Computed values

We ran CCSD(T)//ωB97X-D3(BJ) on dissociative ionization of gaseous RhH2F into RhH2 + F⁺ + 2 e⁻ by electron impact (remark: not checked against measurements; a species has a lower, rearranged form) and found that its thermochemical threshold energy at 0 K is 21.01 eV.

When the O⁻ + C(OH)2⁺ ion-pair channel of gas-phase CO(OH)2 under electron impact (parent molecule: carbonic acid) is calculated with CCSD(T)//ωB97X-D3(BJ) (remark: not checked against measurements), the thermochemical threshold energy at 0 K is 14.33 eV.

When the gas-phase dissociative ionization e⁻ + InMe2(NMe3) → InMe(NMe3) + CH3⁺ + 2 e⁻ is calculated with r2SCAN-D4//ωB97X-D3(BJ) (remark: not checked against measurements), the thermochemical threshold energy at 0 K is 11.39 eV.

When the gas-phase dissociative electron attachment e⁻ + SeCl(NMe2) → SeCl + NMe2⁻ is calculated with r2SCAN-D4//ωB97X-D3(BJ) (remark: not checked against measurements), the thermochemical threshold energy at 0 K is 1.78 eV.

We ran B2GP-PLYP-D3(BJ)//ωB97X-D3(BJ) on the gas-phase dissociative ionization e⁻ + Nb(NtBu)F2 → Nb(NtBu)F⁺ + F + 2 e⁻ (remark: not checked against measurements) and found that its thermochemical threshold energy at 0 K is 13.16 eV.

When the gas-phase ion-pair formation e⁻ + BMe2(NEtMe) → BMe2⁻ + NEtMe⁺ (rearranged) + e⁻ is calculated with CCSD(T)//ωB97X-D3(BJ) (remark: not checked against measurements), the thermochemical threshold energy at 0 K is 10.37 eV.

We ran r2SCAN-D4//ωB97X-D3(BJ) on the dissociative attachment process e + ZrCl2Br2 → Cl⁻ + ZrClBr2 in the gas phase (remark: not checked against measurements) and found that its thermochemical threshold energy at 0 K is 1.36 eV.

We ran r2SCAN-D4//ωB97X-D3(BJ) on the gas-phase ion-pair formation e⁻ + SnMe(NMe2)3 → Sn(NMe2)3⁺ + CH3⁻ + e⁻ (remark: not checked against measurements) and found that its thermochemical threshold energy at 0 K is 8.83 eV.